DFT results

We ran r²SCAN on K2Cd2MnS4 in C2/c and found that its net magnetic moment is 0.00 μB per atom.